First-principles data

Within HSE06, MoLaN3 (Cmcm, No. 63) is found to have a computed smallest valence-to-conduction band gap at the same k-point of 1.960 eV.

ordered Mg0.5Zn0.5S0.75Te0.25 (Amm2, No. 38) ([010] axis strained uniaxially by -2.4%) was studied in PBE0+SOC, where its computed smallest valence-to-conduction band gap at the same k-point equals 2.607 eV, its E(ε) − E(0) equals 2.990 meV atom⁻¹ and its applied uniaxial stress (σ > 0 for tension) equals -1.705 GPa.

Within optB88-vdW, ordered In0.8Ga0.2As0.2P0.8 (R3m, No. 160) (remark: doubtful: the gap is so narrow that the bands may be crossed or inverted) is found to have a computed smallest valence-to-conduction band gap at the same k-point of 0.032 eV.

Ba3Ca2SnS6 (C2) (on the lattice of Ba3Pb2SnS6) was studied in HSE06, where its computed smallest valence-to-conduction band gap at the same k-point equals 3.019 eV.

Within HSE06, Cd3Sb2S4Te2 (R-3m, No. 166) (keeping the Ca3Sb2S4Te2 lattice) is found to have a computed smallest valence-to-conduction band gap at the same k-point of 1.504 eV.

Within HISS, Sc2SrO4 (Ama2, No. 40) (+1% equibiaxial strain in (010), other strain components zero) is found to have a computed smallest valence-to-conduction band gap at the same k-point of 5.784 eV.

InAlSb2 (P-4m2) was studied in M06-SX, where its computed smallest valence-to-conduction band gap at the same k-point equals 1.321 eV.

Within HSE06, ZrSi3C4 (R3m, No. 160) (keeping the TiSi3C4 lattice) is found to have a computed smallest valence-to-conduction band gap at the same k-point of 1.743 eV.

Within r2SCAN+SOC, Al2ZnSeTe3 (P1, No. 1) ([001] axis strained uniaxially by -0.75%) is found to have a computed smallest valence-to-conduction band gap at the same k-point of 1.960 eV.

Within HSE06, SnCaS2 (P2_1/m, No. 11) (keeping the SrSnS2 lattice) is found to have a computed smallest valence-to-conduction band gap at the same k-point of 1.047 eV.

Within HSE06, Ca2AsH (P-3m1, No. 164) is found to have a computed smallest valence-to-conduction band gap at the same k-point of 1.520 eV.

Within DD-r2SCANH, HgZn4Te5 (I-4m2) (+3.6% shear strain between [100] and [001]) is found to have a computed smallest valence-to-conduction band gap at the same k-point of 1.466 eV.